At the optB88-vdW level, RhCs3F6 (Fm-3m) shows a volume of 21.4 Å³ per atom.

At the r2SCAN+D3(BJ) level, Pt2SnS4Se2 (P3m1) shows a volume of 20.9 Å³ per atom.

At the SevenNet-l3i5 (machine-learned potential) level, VMoCr2C2 (Pm) shows a volume of 10.9 Å³ per atom.

At the r²SCAN level, NbW3Mo (Fmm2) (at 6 GPa) shows a volume of 15.9 Å³ per atom.

According to HSE, K2Ba2SbBi (P4mm) has a volume of 50.9 Å³ per atom.

At the GGA-PBEsol level, ZnCu3Ca2 (R-3m) shows a volume of 17.3 Å³ per atom.

According to rVV10, C12F8N4S2 (C2/m) (at 1.5 GPa) has a volume of 11.7 Å³ per atom.

According to rev-vdW-DF2, PdSBr (C2/m) (-1.5% equibiaxial strain in (001)) has a volume of 22.6 Å³ per atom.

At the GGA-PBEsol level, HgZnCdMgS4 (I-4) shows a volume of 22.8 Å³ per atom.

At the SevenNet-l3i5 (machine-learned potential) level, Ca2SiSe4 (Cmmm) shows a volume of 27.5 Å³ per atom.

According to GGA-PBEsol, beryllium diphosphide (P21/c) (P = 10 GPa) has a volume of 14.6 Å³ per atom.

According to PET-OMat-S (machine-learned potential), MgBeO2 (I-42d) has a volume of 9.3 Å³ per atom.